{"compound": "CuNi₃", "space_group": "No. 139", "system": "under an applied pressure of 6 GPa", "method": "PW91", "electronic DOS in a window of about ±0.2 eV centered on the Fermi energy [states/eV per atom]": 1.158, "average v_F [10⁵ m/s]": 2.242, "spin polarisation in the vicinity of the Fermi level [%]": -65.06, "largest atomic spin magnetic moment [Bohr magnetons]": 0.537}